DFT results

HSE06 at r2SCAN's lattice gives interstitial Al in wurtzite AlN (P63mc) (charge -1, C1 symmetry) (remark: the structure may be metastable in r2SCAN; the structure changed as it relaxed) a defect bond length d_Al-N (shortest) of 1.831 angstrom.